Within B3LYP-D4/C-PCM, the first intermediate in the aqueous cleavage of the Hf-O bond of Hf(OH)3-OZr(OH)3 (a cluster model of doped or mixed HfO2) by F⁻ (3 further explicit waters, etchant at 1 mol/L, a path on which the metal first binds the new group; at this point: with the bond whole and a new group other than water on the metal) is found to have a Hf-O distance (bond to the leaving group) of 2.045 Å, a Hf-F distance (new bond) of 2.045 Å and an angle between the new bond and the bond to the leaving group of 172 degrees.

Within B3LYP-D4/C-PCM, the second transition state in the aqueous cleavage of the Hf-O bond of Hf(OH)3-OAl(OH)2(H2O) (a cluster model of doped or mixed HfO2) by HF (3 further explicit waters, etchant at 1 mol/L, a path on which the metal first binds the new group; at this point: Hf-O breaks) is found to have a Hf-O distance (bond to the leaving group) of 2.963 Å and a magnitude of the imaginary frequency of 97 cm-1.

the activated complex through which Hf(CH3O)4 and AlH3 exchange ligands in the gas phase to form HfH(CH3O)3 and AlH2(CH3O) (spin multiplicity 1, reaction step 2/2) was studied in ωB97X-D3(BJ), where its Hf-O distance (bond that the reaction breaks) equals 3.57 Å, its Hf-O Mayer bond order (bond that the reaction breaks) equals 0.03, its Al-H distance (bond that the reaction breaks) equals 1.70 Å, its Al-H Mayer bond order (bond that the reaction breaks) equals 0.52, its Hf-H distance (bond that the reaction forms) equals 2.05 Å and its Hf-H Mayer bond order (bond that the reaction forms) equals 0.41.

Within B3LYP-D4/C-PCM, the first intermediate in the aqueous cleavage of the Hf-O bond of Hf(OH)3-OTi(OH)3 (a cluster model of doped or mixed HfO2) by HF (3 further explicit waters, etchant at 1 mol/L, a path on which the metal first binds the new group; at this point: with the bond whole and a new group other than water on the metal) is found to have a Hf-O distance (bond to the leaving group) of 2.088 Å, a Hf-F distance (new bond) of 1.992 Å and an angle between the new bond and the bond to the leaving group of 96 degrees.

Within B3LYP-D4/C-PCM, the transition state in the aqueous cleavage of the Hf-O bond of Hf(OH)3-OZr(OH)3 (a cluster model of doped or mixed HfO2) by OH⁻ (3 further explicit waters, etchant at 1 mol/L, hydrolysis; at this point: Hf-O breaks) is found to have a Hf-O distance (bond to the leaving group) of 3.328 Å and a magnitude of the imaginary frequency of 54 cm-1.

TS2 (Hf–O bond cleavage, HfO2 model cluster Hf(OH)3-OHf(OH)3, aqueous HF + H3O⁺ etchant) (3 further explicit waters, etchant at 1 mol/L, its parts already together, a path on which the metal first binds the new group; at this point: Hf-O breaks) was studied in B3LYP-D4/C-PCM, where its Hf-O distance (bond to the leaving group) equals 3.238 Å and its magnitude of the imaginary frequency equals 97 cm-1.

the gas-phase reaction HfCl4 + Si(OCH3)(OSiH3)3 → Hf(OSi(OSiH3)3)Cl3 + CH3Cl (second reactant: a molecular model of a methoxy group; surface modeled: silica) was studied in ωB97X-D3(BJ), where its Hf-O distance (new bond in the first product) equals 1.91 Å, its Hf-O Mayer bond order (new bond in the first product) equals 1.09, its Hirshfeld charge on the Hf in the first product equals 0.70 e, its C-Cl distance (new bond in the second product) equals 1.77 Å, its C-Cl Mayer bond order (new bond in the second product) equals 0.97 and its Hirshfeld charge on the C in the second product equals -0.08 e.

the gas-phase ligand-exchange reaction Hf(CH3O)4 + Si2H6 → HfH(CH3O)3 + CH3OSiH2SiH3 was studied in ωB97X-D3(BJ), where its Hf-O distance (reacting bond in the first reactant) equals 1.93 Å, its Hf-O Mayer bond order (reacting bond in the first reactant) equals 0.98, its Hirshfeld charge on the Hf in the first reactant equals 0.88 e, its Si-H distance (reacting bond in the second reactant) equals 1.49 Å, its Si-H Mayer bond order (reacting bond in the second reactant) equals 0.95 and its Hirshfeld charge on the Si at the reaction site in the second reactant equals 0.2 e.

Within ωB97X-D3(BJ), the gas-phase reaction HfCp2Cl2 + C6H5OH → Hf(OC6H5)CpCl2 + CpH (second reactant: a molecular model of a phenolic hydroxyl; surface modeled: an oxidised carbon mask, or a resist) is found to have a Hf-O distance (new bond in the first product) of 1.93 Å, a Hf-O Mayer bond order (new bond in the first product) of 1.05, a Hirshfeld charge on the Hf in the first product of 0.62 e, a H-C distance (new bond in the second product) of 1.11 Å and a H-C Mayer bond order (new bond in the second product) of 0.92.

the transition state of the first step in aqueous-phase Hf-O cleavage of the HfO2 model compound Hf(OH)3-OHf(OH)3 by F⁻ (3 further explicit waters, etchant at 1 mol/L, a path on which the metal first binds the new group; at this point: Hf-F forms) was studied in B3LYP-D4/C-PCM, where its Hf-O distance (bond to the leaving group) equals 2.137 Å, its magnitude of the imaginary frequency equals 66 cm-1, its Hf-F distance (forming bond) equals 3.528 Å and its angle between the forming bond and the bond to the leaving group equals 74 degrees.

Within B3LYP-D4/C-PCM, the third transition state in the aqueous cleavage of the Hf-O bond of Hf(OH)3-OHf(OH)3 (a cluster model of HfO2) by H2O2 (keeping its O-O bond) (3 further explicit waters, etchant at 1 mol/L, a path on which the metal first binds the new group; at this point: Hf-O forms and 2 H transfers) is found to have a Hf-O distance (bond to the leaving group) of 2.187 Å, a magnitude of the imaginary frequency of 736 cm-1, a Hf-O distance (forming bond) of 2.149 Å and an angle between the forming bond and the bond to the leaving group of 165 degrees.

the gas-phase reaction HfCpCl3 + C6H5OH → Hf(OC6H5)CpCl2 + HCl (second reactant: a molecular model of a phenolic hydroxyl; surface modeled: an oxidised carbon mask, or a resist) was studied in ωB97X-D3(BJ), where its Hf-O distance (new bond in the first product) equals 1.93 Å, its Hf-O Mayer bond order (new bond in the first product) equals 1.05, its Hirshfeld charge on the Hf in the first product equals 0.62 e, its H-Cl distance (new bond in the second product) equals 1.28 Å and its H-Cl Mayer bond order (new bond in the second product) equals 0.99.

the transition state of the gas-phase reaction Hf(CH3O)3Cp + HOSiH2OSiH2OH → Hf(OSiH2OSiH2OH)(CH3O)3 + CpH (singlet path, step 1 of 2; path: direct proton transfer from the second OH; second reactant: a molecular model of a pair of neighbouring silanols; surface modeled: silica) was studied in ωB97X-D3(BJ), where its Hf-O distance (bond that the reaction forms) equals 2.39 Å, its Hf-O Mayer bond order (bond that the reaction forms) equals 0.28, its H-C distance (bond that the reaction forms) equals 1.38 Å, its H-C Mayer bond order (bond that the reaction forms) equals 0.49, its H-O distance (bond that the reaction forms) equals 2.89 Å and its H-O Mayer bond order (bond that the reaction forms) equals 0.00.

the transition state of the gas-phase reaction HfCp2Cl2 + HOSiH2OSiH2OH → Hf(OSiH2OSiH2OH)CpCl2 + CpH (singlet path, step 2 of 2; path: direct proton transfer from the second OH; second reactant: a molecular model of a pair of neighbouring silanols; surface modeled: silica) was studied in ωB97X-D3(BJ), where its Hf-O distance (bond that the reaction forms) equals 2.21 Å, its Hf-O Mayer bond order (bond that the reaction forms) equals 0.51, its H-C distance (bond that the reaction forms) equals 1.10 Å, its H-C Mayer bond order (bond that the reaction forms) equals 0.91, its H-O distance (bond that the reaction forms) equals 1.21 Å and its H-O Mayer bond order (bond that the reaction forms) equals 0.43.

the gas-phase reaction Hf(CH3O)(MeCp)2(CH3) + cyclo[OSiH2OSiH2] → Hf(OSiH2OSiH2OCH3)(MeCp)2(CH3) (second reactant: a molecular model of a siloxane ring of two Si; surface modeled: silica) was studied in ωB97X-D3(BJ), where its Hf-O distance (reacting bond in the first reactant) equals 1.95 Å, its Hf-O Mayer bond order (reacting bond in the first reactant) equals 1.03, its Hirshfeld charge on the Hf in the first reactant equals 0.56 e, its Si-O distance (reacting bond in the second reactant) equals 1.68 Å, its Si-O Mayer bond order (reacting bond in the second reactant) equals 1.06 and its Hirshfeld charge on the Si at the reaction site in the second reactant equals 0.5 e.

Within ωB97X-D3(BJ), gaseous Hf(OtBu)2 (name: bis(tert-butoxo)hafnium) is found to have a Hf-O distance (center to ligand) of 1.899 Å and a O-Hf-O angle of 139 degrees.

Within ωB97X-D3(BJ), the reactant complex of the gas-phase reaction Hf(CH3O)3Cp + cyclo[OSiH2OSiH2OSiH2] → Hf(OSiH2OSiH2OSiH2OCH3)(CH3O)2Cp (singlet; second reactant: a molecular model of a siloxane ring of three Si; surface modeled: silica) is found to have a Hf-O distance (bond that the reaction breaks) of 2.04 Å, a Hf-O Mayer bond order (bond that the reaction breaks) of 0.69, a Si-O distance (bond that the reaction breaks) of 1.71 Å, a Si-O Mayer bond order (bond that the reaction breaks) of 0.86, a Hf-O distance (bond that the reaction forms) of 2.23 Å and a Hf-O Mayer bond order (bond that the reaction forms) of 0.35.

gaseous HfOCl⁺ (singlet, cation of: chlorooxohafnium) was studied in ωB97X-D3(BJ), where its Hf-O distance equals 1.701 Å, its Hf-Cl distance equals 2.275 Å and its Cl-Hf-O angle equals 108 degrees.

the product complex of the gas-phase ligand exchange Hf(CH3O)4 + AlH3 → HfH(CH3O)3 + AlH2(CH3O) (singlet) was studied in ωB97X-D3(BJ), where its Hf-O distance (bond that the reaction breaks) equals 2.17 Å, its Hf-O Mayer bond order (bond that the reaction breaks) equals 0.46, its Al-H distance (bond that the reaction breaks) equals 4.05 Å, its Al-H Mayer bond order (bond that the reaction breaks) equals 0.00, its Hf-H distance (bond that the reaction forms) equals 1.85 Å and its Hf-H Mayer bond order (bond that the reaction forms) equals 0.98.

Within B3LYP-D4/C-PCM, the second intermediate in the aqueous cleavage of the Hf-O bond of Hf(OH)3-OY(OH)2(H2O) (a cluster model of doped or mixed HfO2) by HF with H3O⁺ (3 further explicit waters, etchant at 1 mol/L, its parts already together, a path on which the metal first binds the new group; at this point: with the bond whole and a new group other than water on the metal) is found to have a Hf-O distance (bond to the leaving group) of 2.592 Å, a Hf-F distance (new bond) of 2.024 Å and an angle between the new bond and the bond to the leaving group of 81 degrees.

Within ωB97X-D3(BJ), the gas-phase reaction Hf(CH3O)3Cp + SiH3OH → Hf(OSiH3)(CH3O)2Cp + CH3OH (second reactant: a molecular model of a lone silanol, in its smallest model; surface modeled: silica) is found to have a Hf-O distance (reacting bond in the first reactant) of 1.94 Å, a Hf-O Mayer bond order (reacting bond in the first reactant) of 1.02, a Hirshfeld charge on the Hf in the first reactant of 0.73 e, a H-O distance (reacting bond in the second reactant) of 0.96 Å and a H-O Mayer bond order (reacting bond in the second reactant) of 0.94.

Within B3LYP-D4/C-PCM, the first transition state in the aqueous cleavage of the Hf-O bond of Hf(OH)3-OTi(OH)3 (a cluster model of doped or mixed HfO2) by HF with H3O⁺ (3 further explicit waters, etchant at 1 mol/L, its parts already together, a path on which the metal first binds the new group; at this point: Hf-F forms) is found to have a Hf-O distance (bond to the leaving group) of 2.025 Å, a magnitude of the imaginary frequency of 129 cm-1, a Hf-F distance (forming bond) of 2.912 Å and an angle between the forming bond and the bond to the leaving group of 143 degrees.

Within B3LYP-D4/C-PCM, the first transition state in the aqueous cleavage of the Hf-O bond of HfF3-OSi(OH)3 (a cluster model of a silicate of Hf) by HCl (3 further explicit waters, etchant at 1 mol/L, its parts already together, a path on which the metal first binds the new group; at this point: Hf-Cl forms) is found to have a Hf-O distance (bond to the leaving group) of 2.257 Å, a magnitude of the imaginary frequency of 74 cm-1, a Hf-Cl distance (forming bond) of 3.377 Å and an angle between the forming bond and the bond to the leaving group of 76 degrees.

gaseous Hf(OEt)3⁻ (singlet, anion of: triethoxohafnium) was studied in ωB97X-D3(BJ), where its Hf-O distance (center to ligand) equals 1.954 Å, its smallest O-Hf-O angle equals 117 degrees and its largest O-Hf-O angle equals 122 degrees.